First-principles data

Q: What does PBEsol+SOC give for CrWO₃ (space group R3̄c)?
A: The magnetization M is 0.8 μB per atom.

Task: estimate the HISS result for VTe₂ (space group P3̄m1).
Answer: magnetization M 0.5 μB per atom